Calculated properties

crystal  space group  case  theory  work function φ [eV]
Zr$_{4}$GaC$_{3}$  #194  (10$\bar{1}$2) slab  r²SCAN  3.3